First-principles data

Ca3Al2Si2 (Immm), relaxed using the r2SCAN functional, a the shortest axis and c the longest
functional: HSE06 + Boltzmann transport with a constant mean free path
remark: the same calculation in r2SCAN missed its lab check; so anisotropic that a polycrystal's value can lie far from the mean
single-band carrier concentration at 295 K from the absolute value of the mean RH: 2.88 ×10²² cm⁻³
Hall mobility μH at 295 K per nanometer of mean free path: 0.580 cm2/V·s

Pt3Si (Pnma), r2SCAN structure, axes c < a < b
functional: PBEsol + Boltzmann transport with a constant mean free path
remark: the same calculation in r2SCAN missed its lab check
single-band carrier concentration at 295 K from the absolute value of the mean RH: 1.16 ×10²² cm⁻³
Hall mobility μH at 295 K per nanometer of mean free path: 1.86 cm2/V·s